First-principles data

When Pt5Ni3 (P4/mmm) (spins ferromagnetic) is calculated with GGA-PBEsol, the net magnetization is 0.47 μB/atom. When rhombohedral MgMn4SeTe4 (R3m) is calculated with GW (G0W0 from r2SCAN), the computed E_gap is 1.56 eV. When orthorhombic GeH3Cl (chlorogermane) (Cmc21) is calculated with HSE06+D3, the computed lowest direct band-gap energy E_dir is 6.283 eV and the hole effective mass mh* harmonically averaged over directions is 1.565 mₑ. We ran GGA-PBEsol on rhombohedral GaInMgS4 (R3m) and found that its min. optical phonon freq. at Γ (imag. as negative) is 51.71 cm^-1. When monoclinic PbSi2SnTi4 (P2/m) is calculated with MACE-MPA-0 (machine-learned potential), the formation energy from the elements is -0.25 eV/atom. When monoclinic Ba4Mo2O7S (C2/m) is calculated with HSE (remark: doubtful: a missing or small moment may come from starting with too little spin, or none), the computed E_gap is 0.00 eV. When orthorhombic Hf2MoN2Ti (Amm2) is calculated with PET-OMat-S (machine-learned potential) (remark: without LO-TO splitting), the highest Γ-point phonon frequency is 601 cm^-1. When Zr4MoIr3 (I4/mmm) is calculated with rev-vdW-DF2, the average DOS within approximately ±0.2 eV of the Fermi level is 0.458 states/eV per atom.